Formula	Case	Functional	Remark	Result
interstitial boron at the coincidence interface joining the (110) face of tetragonal WSi₂ to the tantalum-terminated (0001) face of TaN in the WC structure	one solute atom per 0.71 nm², matched at 4:9 surface cells, rotated by 0.2°, TaN strained by 3.1% and 2.3%	RPBE	the same calculation in r2SCAN missed its lab check; an idealized interface, with no sites tried inside the TaN; the conductor would break within itself first	Rice-Wang embrittlement energy per solute atom, signed negative for embrittlers and positive for cohesion enhancers, solute ending up on the WSi₂ fracture surface -0.05 eV
Zr at the Σ19 (331)[1-10] symmetric tilt grain boundary in fcc Cu	one solute atom per 1.11 nm²	DFT-r2SCAN	only its sign was checked against measurements	solute-induced change in the work of separation per solute atom in the Rice-Wang model, solute staying where cleavage leaves it (negative = embrittling) 0.57 eV; solute-induced change in work of separation, without solute migration to a more stable surface site 0.08 J/m²
Al at the Σ5 (210)[001] symmetric tilt grain boundary in bcc W	one solute atom per 0.90 nm²	DFT-r2SCAN	only its sign was checked against measurements	Δ(2γ_int) per solute atom in the Rice-Wang model, solute at its most stable site on either fracture surface (negative = embrittling) -1.12 eV; Δ(2γ_int), solute at its most stable site on either fracture surface -0.20 J/m²
substitutional W on Ni sites at the (101) twin boundary of MnP-type NiSi	one solute atom per 1.01 nm²	DFT-r2SCAN	not checked against measurements; the fracture surfaces are metastable	Δ(2γ_int) per solute atom in the Rice-Wang model, solute at its most stable site on either fracture surface (negative = embrittling) -1.09 eV; Δ(2γ_int), solute at its most stable site on either fracture surface -0.17 J/m²; free-surface segregation energy ΔE_seg^FS in NiSi, relative to the solute on a substitutional bulk site, for the most stable site on either fracture surface (negative = segregation favored) -1.29 eV